Computed values

[PBEsol] (101) surface of α-cristobalite SiO2 with 4.9 Q³ silanols/nm², band of the C-C stretch of CH bonded to two C and Mg (mixed with the bend of CH bonded to two C and Mg; the higher in wavenumber of 2 such; 2 modes per cell) at the reacting site after the step O-SiMe3* + MgCp2 → O-Mg(C5H5)* + Si(C5H5)Me3 (earlier: SiMe3(NMe2) binds at O-H and loses NMe2 as HNMe2), slab model with a cell area of 1.6 nm² (remark: such values missed their lab check in r2SCAN+rVV10; the product may have lower forms): harmonic wavenumber (intensity-weighted mean) = 1358 cm-1